Computed values

A 2D sheet of CGe10P12Si was studied in PBEsol, where its E_vac − E_VBM equals 5.71 eV.

the AlAs2Ga2Sb (11-20) surface (P3m1) (10.4 Å film) was studied in HSE06, where its E_vac − E_VBM equals 5.29 eV.